First-principles data

Calculations on the (110) surface of SrCa2Al (P4/mmm) (10.7 Å film) with r²SCAN yield a theoretical band gap of 0.00 eV.

Calculations on Si substituting for Al (site 2 of 5) in Ga3Al5As8 (Pm) (1 in 10) with r²SCAN yield a unit-cell parameter a of 8.004 angstrom, a b lattice parameter of 4.057 angstrom, a c-axis length of 11.24 angstrom, a ⟨d⟩ from the doped site to its 4 NNs of 2.417 angstrom and a ΔV/V (per-atom volumes) of -0.116 %.

Calculations on the (001) surface of TaNi6Cu5 (P2/m) (6.1 Å film) with r²SCAN (remark: doubtful) yield a DOS within ~0.2 eV of EF of 0.595 states/eV per atom.

With HSEsol, we obtain for tetragonal BaMg2Si2(100) surface (I4/mmm) (11.5 Å thick layer) (remark: doubtful) a DOS within ~0.2 eV of EF of 0.240 states/eV per atom.

With revTPSS, we obtain for monoclinic lead sulfite(010) surface (P21/m) (8.0 Å thick layer) a conduction band minimum below the vacuum level of 3.25 eV.

With r2SCAN+D3(BJ), we obtain for a sheet of CdClI (P21/m) (2 layers) an energy of cleavage of 0.17 J/m².

With HSE, we obtain for tetragonal Y5Au2Sb (I4/mcm) a DOS within ~0.4 eV of EF of 0.662 states/eV per atom.

Calculations on a neutral missing As atom (V_As) (site 1 of 2) in monoclinic In6P2As3Sb (P2/m) (24-atom supercell, referenced to the pure elements) with HSE (remark: doubtful: it includes the strain energy of another functional's geometry) yield a formation energy of 0.49 eV.

Calculations on a neutral missing Bi atom (V_Bi) (next to 4 S and 2 Te) in triclinic Bi3SbS2Te4 (P1) (30-atom supercell, referenced to the pure elements) with r2SCAN+D3(BJ) yield a formation energy of 2.25 eV.

With rVV10, we obtain for Cl substituting for Se (Cl_Se) (site 4 of 4) in trigonal Ta2CrSe4Te2 (P3m1) (Cl doping level: 25%) (remark: not the ground state; doubtful) a unit-cell parameter a of 3.462 angstrom, a c-axis length of 20.45 angstrom, a ⟨d⟩ from the doped site to its 3 NNs of 2.588 angstrom and a ΔV/V (per-atom volumes) of -2.430 %.

With GGA-PBEsol, we obtain for the (110) surface of MgZrPdCu (F-43m) (11.3 Å film) a γ_surf of 1.53 J/m².

Calculations on orthorhombic TiWCo5RuAl4 (Pmmm) with r²SCAN yield a DOS within ~0.4 eV of EF of 0.329 states/eV per atom, a near-EF spin polarization of 55.07 %, a largest local spin magnetic moment μ_spin of 0.961 μ_B and a mixing enthalpy with respect to Pmmm TiWRu6Al4 and Pmmm TiWCo6Al4 of 29.83 meV/atom.